We ran HSEsol on Nb3Mo5 (Fmmm) and found that its average volume per atom is 15.8 Å3/atom. When ordered CdS0.4Se0.4Te0.2 (Imm2) is calculated with AM05 (remark: doubtful: it includes the strain energy of another functional's geometry), the heat of formation is -0.53 eV/atom.